{"compound": "RbLaSe2(10-14)/Ge(100) stack", "method": "r²SCAN+rVV10 with HSE06 band edges", "VBO (RbLaSe2 − Ge) [eV]": -1.91, "CBO (RbLaSe2 − Ge) [eV]": 0.290}
{"compound": "Cu2ZnSnSe4(100)/ZnAl2O4(100) stack", "method": "r²SCAN+rVV10 with HSE06 band edges", "VBO (Cu2ZnSnSe4 − ZnAl2O4) [eV]": 3.34}
{"compound": "Ibam SiS2(110) on P4/nmm AgLaOS(001), fit 3", "method": "r²SCAN+rVV10 with HSE06 band edges", "VBO (SiS2 − AgLaOS) [eV]": -2.68, "CBO (SiS2 − AgLaOS) [eV]": -1.20}
{"compound": "OsSb2(010)/Si(111) stack", "method": "r²SCAN+rVV10 with HSE06 band edges", "VBO (OsSb2 − Si) [eV]": -0.392, "CBO (OsSb2 − Si) [eV]": -0.623}
{"compound": "BaI2(100)/AlGaN2(100) [wurtzite (11-20)] stack", "method": "r²SCAN+rVV10 with HSE06 band edges", "VBO (BaI2 − AlGaN2) [eV]": -0.150, "CBO (BaI2 − AlGaN2) [eV]": -0.641}
{"compound": "BaO(100)/RbF(100) stack", "method": "r²SCAN+rVV10 with HSE06 band edges", "VBO (BaO − RbF) [eV]": 3.85, "CBO (BaO − RbF) [eV]": -0.669}
{"compound": "CaF2(111)/YF3(101) stack", "method": "r²SCAN+rVV10 with HSE06 band edges", "VBO (CaF2 − YF3) [eV]": 0.739, "CBO (CaF2 − YF3) [eV]": -0.0821}
{"compound": "I41/amd SrCu2O2(100) on P63mc ZnO(10-10)", "method": "r²SCAN+rVV10 with HSE06 band edges", "VBO (SrCu2O2 − ZnO) [eV]": 1.58, "CBO (SrCu2O2 − ZnO) [eV]": 2.15}
{"compound": "AlP(100)/Na2S5(011) stack", "method": "r²SCAN+rVV10 with HSE06 band edges", "VBO (AlP − Na2S5) [eV]": -0.582, "CBO (AlP − Na2S5) [eV]": -1.10}
{"compound": "F-43m GaP(110) on P-4m2 HgCdTe2(100) [zincblende (110)]", "method": "r²SCAN+rVV10 with HSE06 band edges", "VBO (GaP − HgCdTe2) [eV]": -0.0606, "CBO (GaP − HgCdTe2) [eV]": 1.72}
{"compound": "Si(100)/AcOBr(001) stack", "method": "r²SCAN+rVV10 with HSE06 band edges", "VBO (Si − AcOBr) [eV]": 2.72, "CBO (Si − AcOBr) [eV]": -1.34}
{"compound": "Cu2MgSiS4(010)/hexagonal ZnS(10-10) [4H polytype] stack", "method": "r²SCAN+rVV10 with HSE06 band edges", "VBO (Cu2MgSiS4 − ZnS) [eV]": 0.501, "CBO (Cu2MgSiS4 − ZnS) [eV]": 0.166}
{"compound": "NdBO3(011)/MgB9N(0001) stack", "method": "r²SCAN+rVV10 with HSE06 band edges", "remark": "4f levels left out", "VBO (NdBO3 − MgB9N) [eV]": -1.87, "CBO (NdBO3 − MgB9N) [eV]": 2.20}
{"compound": "P-4m2 InGaAs2(100) [zincblende (110)] on P42/mnm TiO2(110)", "method": "r²SCAN+rVV10 with HSE06 band edges", "VBO (InGaAs2 − TiO2) [eV]": 2.07, "CBO (InGaAs2 − TiO2) [eV]": -0.747}
{"compound": "Ag2BaGeS4(100)/BaO2(110) stack", "method": "r²SCAN+rVV10 with HSE06 band edges", "VBO (Ag2BaGeS4 − BaO2) [eV]": -0.333, "CBO (Ag2BaGeS4 − BaO2) [eV]": -2.56}
{"compound": "Ca3BiN(110)/CuInSe2(110) stack", "method": "r²SCAN+rVV10 with HSE06 band edges", "VBO (Ca3BiN − CuInSe2) [eV]": 0.852, "CBO (Ca3BiN − CuInSe2) [eV]": 0.819}
{"compound": "t-HfO2(101)/cubic C(110) stack, lattice match 2", "method": "r²SCAN+rVV10 with HSE06 band edges", "VBO (HfO2 − C) [eV]": -1.36, "CBO (HfO2 − C) [eV]": -0.359, "lab value": "C on HfO2: Schottky barrier for electrons = 2.05 eV (graphene contact); the interface of C with HfO2: valence band offset = 2.6 eV (C's edge is the higher, 120 C ALD film on H-terminated diamond)"}
{"compound": "AgGaSe2(101)/AlWO4(20-1) stack", "method": "r²SCAN+rVV10 with HSE06 band edges", "VBO (AgGaSe2 − AlWO4) [eV]": 1.62, "CBO (AgGaSe2 − AlWO4) [eV]": 0.676}
{"compound": "InP(110)/SiO2(100) [P4_12_12] stack", "method": "r²SCAN+rVV10 with HSE06 band edges", "VBO (InP − SiO2) [eV]": 2.90, "CBO (InP − SiO2) [eV]": -3.27}
{"compound": "P-4m2 CdZnTe2(100) [zincblende (110)] on F-43m SiC(110)", "method": "r²SCAN+rVV10 with HSE06 band edges", "VBO (CdZnTe2 − SiC) [eV]": 0.958, "CBO (CdZnTe2 − SiC) [eV]": 0.264}
{"compound": "CsAgO(101)/Ag2SO4(001) stack", "method": "r²SCAN+rVV10 with HSE06 band edges", "VBO (CsAgO − Ag2SO4) [eV]": 1.37, "CBO (CsAgO − Ag2SO4) [eV]": 0.939}
{"compound": "CaMg2Sb2(0001)/Li2Se(110) stack, lattice match 3", "method": "r²SCAN+rVV10 with HSE06 band edges", "VBO (CaMg2Sb2 − Li2Se) [eV]": 1.59, "CBO (CaMg2Sb2 − Li2Se) [eV]": -0.913}
{"compound": "I4/mcm SrS2(100) on P-3m1 Ge2Sb2Te5(0001)", "method": "r²SCAN+rVV10 with HSE06 band edges", "VBO (SrS2 − Ge2Sb2Te5) [eV]": -0.276, "CBO (SrS2 − Ge2Sb2Te5) [eV]": 1.77}
{"compound": "Gd3BiO3(20-1)/BaTe2(101) stack", "method": "r²SCAN+rVV10 with HSE06 band edges", "remark": "4f levels left out", "VBO (Gd3BiO3 − BaTe2) [eV]": 0.574, "CBO (Gd3BiO3 − BaTe2) [eV]": 0.116}